## symmetric Σ5 [001] tilt grain boundary on the (210) plane of CsCl-type NiAl containing Mn in place of Ni, solute concentration per unit boundary area: 1.36 nm⁻²
r²SCAN results
remark: not checked against measurements
E$_{seg}$ at the most stable site vs. the same site type in bulk NiAl (negative if bound): -0.54 eV